First-principles data

- Ba2AgAuBi2 (P-6m2): DFT-PBEsol (remark: doubtful: it includes the strain energy of another functional's geometry) energy of formation -0.73 eV per atom